First-principles data

Formula	Space group	Functional	Result
N4SrTiY2	Cmcm	r²SCAN	band gap pressure coefficient 0.7 meV/GPa; calculated band gap volume deformation potential -0.09 eV; calculated aV (lowest direct gap) 0.55 eV; incompressibility K 132 GPa
Al2Pd8Zn	Immm	r²SCAN	modulus of the aluminum nuclear quadrupole coupling e²Qq/h 1.39 MHz; highest Al NQR frequency 0.387 MHz